compound	symmetry	case	method	result
orthorhombic GeTi	Pnma	-	r2SCAN+rVV10	calculated band gap 0.00 eV
Cu2GeTe2Se	Cc	(100) surface	r2SCAN meta-GGA	surface energy 0.34 J/m2
tetragonal Ba₃Hf₂Se₇	I4/mmm	-	r2SCAN meta-GGA	formation energy -1.97 eV/atom
tetragonal Cr₃GaN	P4̄m2	(100)-oriented surface	the study of adsorption in HSE06+D4 (starting from r2SCAN's structures)	adsorption energy of H by HSE06+D4 0.01 eV; adsorption energy of N by HSE06+D4 -0.09 eV; adsorption energy of H less that of N by HSE06+D4 0.10 eV